Calculated properties

Task: estimate the r2SCAN meta-GGA result for Rb3ErNb2O8 [P-3m1].
Answer: in-plane electron effective mass m*_ab 0.91 m_e and conduction-band effective mass along c 2.1 m_e

Q: What does r2SCAN meta-GGA give for Na2ZrSe2S [C2/m]?
A: The conduction-band effective mass along b is 0.53 m_e, the electron effective mass m_e* at 9° to [101] is 0.63 m_e and the electron effective mass m_e* at 7° to [10−1] is 1.6 m_e.

Q: What does r²SCAN+rVV10 give for C₂H₅ClN₆PbS [P2₁/c, No. 14]?
A: The conduction-band effective mass along b is 2.6 m_e, the electron effective mass m_e* at 2° from the (001) normal is 3.0 m_e and the effective electron mass at 2° to the a direction is 7.1 m_e.

Q: What does r²SCAN+rVV10 give for Rb₂SrGeCl₆ [P2₁/c, No. 14]?
A: The conduction-band effective mass along b is 0.70 m_e, the effective electron mass at 7° to the a direction is 1.1 m_e and the electron effective mass m_e* at 7° from the (001) normal is 2.7 m_e.

Task: estimate the r²SCAN+U result for the titanium tantalum oxide Ti₂TaO₆ [C2/m, No. 12].
Answer: electron effective mass m_e* at 17° to [10−1] 1.2 m_e, conduction-band effective mass along b 1.6 m_e and electron effective mass m_e* at 23° to [101] 1.6 m_e

Task: estimate the r²SCAN+rVV10 result for Ba₂Cr₄GeSe₁₀ [P-1, No. 2].
Answer: electron effective mass m_e* (15° off the b-axis) 1.1 m_e and effective electron mass at 15° to the a direction 2.0 m_e

Task: estimate the r2SCAN meta-GGA result for the yttrium tantalum rhodium antimonide YTaRh₂Sb₂ [Pmn2₁, No. 31].
Answer: conduction-band effective mass along c 0.66 m_e, electron effective mass along the a axis 1.2 m_e and conduction-band effective mass along b 1.5 m_e

Q: What does r²SCAN+rVV10 give for La2HgI6 [P-31m]?
A: The in-plane electron effective mass m*_ab is 7.5 m_e and the conduction-band effective mass along c is 11 m_e.

Task: estimate the r2SCAN meta-GGA result for the calcium rhodium nitride Ca₇RhN₆ [Ibam, No. 72].
Answer: electron effective mass along the a axis 4.5 m_e, conduction-band effective mass along b 5.0 m_e and conduction-band effective mass along c 19 m_e

Task: estimate the r²SCAN+rVV10 result for C₁₉H₁₆FeOS [P1, No. 1].
Answer: effective electron mass at 2° to the a direction 4.3 m_e and electron effective mass m_e* at 11° from the (001) normal 6.8 m_e

Task: estimate the r2SCAN meta-GGA result for Rb2Cr2O7 [P-1].
Answer: electron effective mass m_e* at 4° to [110] 6.6 m_e and electron effective mass m_e* at 4° to [1−10] 38 m_e

Q: What does r²SCAN+U+rVV10 give for FeGe₂F₆ [C2/c, No. 15]?
A: The conduction-band effective mass along c is 0.16 m_e, the conduction-band effective mass along b is 1.1 m_e and the effective electron mass along a* is 10 m_e.

Q: What does r2SCAN meta-GGA give for the lutetium scandium oxide Lu₁₅ScO₂₄ [C2, No. 5]?
A: The electron effective mass m_e* at 8° from c is 0.46 m_e and the electron mass transverse to that direction is 0.47 m_e.

Task: estimate the r2SCAN meta-GGA result for CuTi2O2(PO4)2 [P21/c].
Answer: conduction-band effective mass along c 1.6 m_e and conduction-band effective mass along b 7.3 m_e

Task: estimate the r²SCAN+U result for Sm₃Ti₃O₈Se₂ [P2₁/m, No. 11].
Answer: conduction-band effective mass along b 0.89 m_e, electron effective mass along the a axis 3.1 m_e and electron effective mass perpendicular to the ab plane 44 m_e

Q: What does r²SCAN+rVV10 give for C11H8BrNO3 [P-1]?
A: The electron effective mass m_e* (15° off the b-axis) is 3.7 m_e, the effective electron mass at 28° to the a direction is 17 m_e and the electron effective mass m_e* at 23° to [101] is 24 m_e.